Simulation summary

PET-MAD-S 1.6 (machine-learned potential) gives rhombohedral Pd3Hf(0001) surface (R-3m) (11.5 Å thick film) a surface energy of 1.80 J/m².

PBEsol+D3(BJ) gives the (110) surface of BeHgS2 (I-42d) (5.8 Å film) (remark: doubtful: it includes the strain energy of another functional's geometry) a surface energy of 0.73 J/m².